Calculations on InZr₄C₂Se (space group #187) with DFT (PBEsol) (remark: without LO-TO splitting) yield a maximum zone-center phonon frequency (no LO-TO splitting) of 573 cm⁻¹.
With r2SCAN meta-GGA, we obtain for CuMoNbTi (space group #216) ((001) biaxial strain, ε = -1%) a volume per atom of 15.4 Å³/atom.